Simulation summary

Crystal	Space group	System	Theory	Remark	Result
baddeleyite (zirconia)	-	+2.4% axial strain in the [100] direction	SevenNet-l3i5 (machine-learned potential)	-	energy relative to the unstrained cell 4.250 meV/atom; uniaxial stress, positive in tension 4.795 GPa
SrSn<sub>2</sub>As<sub>2</sub>	#166	biaxially strained by +0.8% in the (0001) plane	revPBE+D3(BJ)	-	lowest optical phonon at the zone centre (negative if imaginary) 70.19 cm⁻¹
nordenskiöldine (CaB<sub>2</sub>SnO<sub>6</sub>)	-	-	rSCAN	-	hole mass (harmonic mean over directions) 2.525 m_e
GaB5N3P3	Amm2	at 1 GPa	PBE+D3(BJ)	-	density of states within about 0.4 eV of the Fermi level 0.025 states/eV per atom
MnZnO2	P3m1	-1.5% biaxial strain in the (0001) plane	DFT-PBE	-	computed band gap 0.00 eV
Ag<sub>4</sub>SrP<sub>2</sub>	#166	-	DFT-PBE	-	formation energy -0.29 eV/atom
beta-PtAl	-	-	DFT-PBEsol	without LO-TO splitting	highest zone-center phonon 226 cm-1
Hf<sub>3</sub>Si<sub>3</sub>N<sub>8</sub>	#146	-	PW91	-	computed band gap 2.78 eV